crystal & symmetry & system & functional & remark & result \\
\hline
NaMgAl₁₃Te₂₀(100) & P1 & - & r²SCAN+rVV10 & perhaps lowered by a distortion & surface energy γ 0.43 J m-2 \\
USiSe & I4/mmm & - & DFT (r2SCAN) & - & shear elastic modulus 57 GPa; modulus of elasticity 139 GPa \\
bismuth tin oxide (Bi$_2$Sn$_5$O$_{13}$) & P$\bar{1}$, #2 & - & the study of doping limits (r²SCAN+rVV10, against HSE06's band edges) & - & p-type doping limit relative to the valence band maximum 0.88 eV \\
holmium copper zinc oxide (HoCuZn$_2$O$_4$) & P$\bar{3}$m1, #164 & - & hybrid DFT (HSE06) & 4f levels left out & computed VBM–CBM gap 2.77 eV \\
Pd$_6$Au$_3$In intermetallic & R$\bar{3}$m, #166 & (10$\bar{1}$4) facet & DFT (r2SCAN) & - & surface energy γ 1.31 J m-2 \\
BaHfAu2Ga2 & P-6m2 & - & r²SCAN+rVV10 & - & elongation of the equilibrium crystal shape 1; Wulff shape flatness 1.35; surface area fraction of the dominant form on the equilibrium crystal shape 41 %; ⟨γ⟩_Wulff 1.27 J m-2; energy of formation for a particle 5 nanometres in size -0.445 eV per atom; equilibrium crystal shape (ECS) sphericity Ψ 0.95 \\
half-Heusler ZrPtSn & - & helium in an interstitial position (He$_{\mathrm{i}}$) & DFT (r2SCAN) & - & net cell magnetic moment change ΔM for one added He atom 0.00 μB \\
L12 Ni$_3$Ge(111) slab & - & slab: large & RPBE & - & H adsorption energy (RPBE) -0.78 eV; Cl adsorption energy (RPBE) -1.18 eV; difference in energy of adsorption (H minus Cl) at the GGA-RPBE level 0.39 eV \\
bismuth oxide (Bi$_8$O$_{13}$) & P1, #1 & - & DFT (r2SCAN) & - & formation energy -1.21 eV per atom \\
F1 Nb1 O2 & P3$_1$21, #152 & - & r²SCAN+rVV10 & - & magnetic moment per atom 0.00 Bohr magnetons per atom \\
Ca1 Cu1 I2 O2 Sr1 & Cmcm, #63 & - & r²SCAN+U+rVV10 & - & magnetic moment per atom 0.00 Bohr magnetons per atom \\
Mo2 S4 Se2 Si1(041) slab & Cmm2, #35 & - & r²SCAN+rVV10 & may be polar & surface energy γ 0.65 J m-2 \\
alpha-BiTaO$_4$ & - & - & HSE06 with spin-orbit coupling & - & difference between the direct and fundamental band gaps (HSE06+SOC) 0.00 eV; HSE06 band gap reduction due to spin-orbit coupling 0.28 eV \\
MnIn2I4 & I-42m & - & r²SCAN+U+rVV10 & - & highest magnetic moment on any atom 4.57 μB; net magnetization 0.00 T; energy change from FM to the most stable non-FM ordering -3 meV per magnetic atom \\
MnTa2F12 & R-3 & - & r²SCAN+U+rVV10 & the magnetic order is undecided & highest magnetic moment on any atom 4.27 μB; net magnetization 0.29 T; energy change from FM to the most stable non-FM ordering 0.0 meV per magnetic atom \\
Ac3 N11 Si6 & P4bm, #100 & - & DFT (r2SCAN) & - & formation energy -1.49 eV per atom \\
Cd1 In30 S8 Se40 Tc1 & P1, #1 & - & r²SCAN+rVV10 & - & magnetic moment per atom 0.00 Bohr magnetons per atom \\
B18 Hg1 Mg11 O39 & P3m1, #156 & - & DFT (r2SCAN) & - & shear elastic modulus 89 GPa; modulus of elasticity 228 GPa \\
titanium tungsten nitride (Ti$_2$W$_7$N$_{10}$) & I4/mmm, #139 & - & DFT (r2SCAN) & - & magnetic moment per atom 0.00 Bohr magnetons per atom \\
Ni1 P1 S3 & C2/m, #12 & - & r²SCAN+rVV10 & - & average volume per atom 18.5 Å3/atom \\
Gd$_6$O(CO$_3$)$_6$(OH)$_4$ & P3, #143 & - & hybrid DFT (HSE06) & - & computed smallest direct band-gap energy E$_g$,dir 6.03 eV \\
NaNpO4 & C2/m & - & DFT (r2SCAN) & - & mass per unit volume 6.23 g/cc; cohesive energy of the solid 5.34 eV per atom \\
iron iridium tantalum oxide (FeIrTa$_2$O$_8$) & Imm2, #44 & - & r²SCAN+U & - & average volume per atom 11.3 Å3/atom \\
antiperovskite Sr3SnO & Pm-3m & - & HSE06 with spin-orbit coupling & - & HSE06 band gap reduction due to spin-orbit coupling 0.16 eV \\